LDA gives ordered Hf0.5Zr0.5S2 (P2/m) a calculated band gap of 0.85 eV.

r2SCAN gives Ga2ScLa (P4/mmm) ([001] axis strained uniaxially by +0.5%) an a of 3.545 Å, a lattice constant c of 7.159 Å, a volumetric mass density of 5.969 g/cm³, a mean nearest-neighbor separation of 2.998 Å, a minimum distance from La to its nearest neighbors of 3.277 Å and a maximum first-shell bond length around lanthanum of 3.580 Å.

r2SCAN-L gives Mn3Ge (P6_3/mmc) a magnetic moment of 1.26 Bohr magnetons per atom. As measured, Mn3Ge (D0_22, I4/mmm) has a saturation moment per atom of 0.23 μB (298 K, composition Mn3.4Ge).

r2SCAN gives AlGa2In3N6 (P3m1) a harmonic mean of the directional hole effective masses of 0.375 m₀.

PET-OMat-S (machine-learned potential) predicts that ordered Ta0.5Nb0.5Au5 (C2/m) has a transverse wave speed c_T in a polycrystalline solid of 1.299 km s⁻¹ and an elastic-constant Debye temperature T_D of 167.2 K.

PBEsol gives pyrochlore lutetium titanate ([001] axis strained uniaxially by -1%) (remark: without LO-TO splitting) a highest-frequency Γ mode without LO–TO splitting of 795 cm-1.

LDA predicts that ordered GaAs0.4Sb0.6 (R-3m) (lattice fixed to that of In5As2Sb3) has an electronic density of states near the Fermi level (within about 0.2 eV) of 0.598 states/eV per atom.

r2SCAN gives In2CdSiO6 (R-3) a conduction-band effective mass of 0.24 m₀.